Calculated properties

With GGA-PBEsol, we obtain for ordered PbS0.5Te0.5 [C2/m] (ordered, space group C2/m) a lattice constant a of 7.515 Å, a b-axis lattice constant of 13.23 Å, a lattice constant c of 7.545 Å, a ρ_calc of 8.095 g cm⁻³, an average nearest-neighbor distance of 2.979 Å and a lattice parameter β (conventional cell) of 109.6 °.
Calculations on NiWNb2Mo4 [P4/mmm] (under biaxial strain of +1.5% in the (001) plane) with GGA-PBE yield a lattice constant a of 4.552 Å, a lattice constant c of 6.215 Å, a ρ_calc of 10.47 g cm⁻³, an average nearest-neighbor distance of 2.754 Å, a shortest W–X distance (X in the first shell) of 2.752 Å and a longest center-to-vertex distance in the W coordination polyhedron of 2.752 Å.
With GGA-PBEsol, we obtain for Ta2WMo2 [C2/m] a lattice constant a of 13.08 Å, a b-axis lattice constant of 4.496 Å, a lattice constant c of 2.784 Å, a ρ_calc of 15.11 g cm⁻³, an average nearest-neighbor distance of 2.733 Å and a lattice parameter β (conventional cell) of 98.12 °.
Calculations on NbReS2Se2 [P-6m2] with r²SCAN+D3(BJ) yield a lattice constant a of 3.341 Å, a lattice constant c of 12.08 Å, a ρ_calc of 7.125 g cm⁻³ and an average nearest-neighbor distance of 2.489 Å.
Calculations on beta-Cu2HgI4 [I-42m] with r²SCAN yield a lattice constant a of 6.086 Å, a lattice constant c of 12.62 Å, a ρ_calc of 5.936 g cm⁻³ and an average nearest-neighbor distance of 2.647 Å. As measured, it has a = 6.09 Å (β (low-temperature, tetragonal), X-ray diffraction) and a density of 6.116 g/cm³ (tetragonal (red)).
Calculations on Pb2TiSnO6 [P4/mmm] with r²SCAN yield a lattice constant a of 4.021 Å, a lattice constant c of 7.995 Å, a ρ_calc of 8.696 g cm⁻³ and an average nearest-neighbor distance of 2.140 Å.
With GGA-PBEsol, we obtain for KSc2CuO4 [C2/m] (at 2 GPa) a lattice constant a of 12.96 Å, a b-axis lattice constant of 3.201 Å, a ρ_calc of 4.099 g cm⁻³, an average nearest-neighbor distance of 1.991 Å, a shortest Sc–X distance (X in the first shell) of 1.980 Å and a longest center-to-vertex distance in the Sc coordination polyhedron of 2.172 Å.
With r²SCAN, we obtain for HfWO5 [Pm] a lattice constant a of 6.380 Å, a b-axis lattice constant of 3.781 Å, a lattice constant c of 7.496 Å, a ρ_calc of 8.129 g cm⁻³, an average nearest-neighbor distance of 1.898 Å and a lattice parameter β (conventional cell) of 92.03 °.
Calculations on ordered Mg0.4Zn0.6O [Imm2] (under biaxial strain of -0.5% in the (010) plane) with GGA-PBEsol yield a lattice constant a of 3.217 Å, a b-axis lattice constant of 16.16 Å, a lattice constant c of 4.537 Å, a ρ_calc of 4.572 g cm⁻³, an average nearest-neighbor distance of 1.967 Å and a shortest Zn–X distance (X in the first shell) of 1.967 Å.
With GGA-PBE, we obtain for In2GaNAs2 [P3m1] (under 3 GPa pressure) a lattice constant a of 3.935 Å, a lattice constant c of 9.981 Å, a ρ_calc of 5.748 g cm⁻³, an average nearest-neighbor distance of 2.366 Å, a shortest Ga–X distance (X in the first shell) of 2.313 Å and a longest center-to-vertex distance in the Ga coordination polyhedron of 2.457 Å.
With GGA-PBEsol, we obtain for In2AlN3 [Imm2] a lattice constant a of 3.359 Å, a b-axis lattice constant of 10.16 Å, a lattice constant c of 4.787 Å, a ρ_calc of 6.072 g cm⁻³, an average nearest-neighbor distance of 1.981 Å and a shortest Al–X distance (X in the first shell) of 1.886 Å.
Calculations on Pb5HfCr4O15 [Cmm2] with PBE+U yield a lattice constant a of 5.579 Å, a b-axis lattice constant of 27.90 Å and a lattice constant c of 4.205 Å.
With GGA-PBE, we obtain for HfSi2O6 [C222] (+2% uniaxial deformation along [010]) a lattice constant a of 5.201 Å, a b-axis lattice constant of 10.10 Å, a lattice constant c of 5.951 Å, a ρ_calc of 3.513 g cm⁻³, an average nearest-neighbor distance of 1.666 Å and a shortest Hf–X distance (X in the first shell) of 1.951 Å.
With PBE+U, we obtain for Co5CrO8 [R-3m] a lattice constant a of 5.799 Å and a lattice constant c of 14.30 Å.
With GGA-PBEsol, we obtain for MnFePdNi [P3m1] a lattice constant a of 2.550 Å, a lattice constant c of 8.071 Å, a ρ_calc of 10.08 g cm⁻³ and an average nearest-neighbor distance of 2.397 Å.
Calculations on graphite (C) [P63/mmc] (+1% biaxial strain in the (0001) plane) with r²SCAN+rVV10 yield a lattice constant a of 2.482 Å, a lattice constant c of 6.687 Å, a ρ_calc of 2.236 g cm⁻³, an average nearest-neighbor distance of 1.433 Å, a shortest C–X distance (X in the first shell) of 1.433 Å and a longest center-to-vertex distance in the C coordination polyhedron of 1.433 Å. When unstrained C (graphite, P63/mmc) is measured, a = 2.46, c = 6.74 Å. When unstrained C (lonsdaleite (hexagonal diamond), P63/mmc) is measured, the density is 3.51 g/cm³ (calculated density).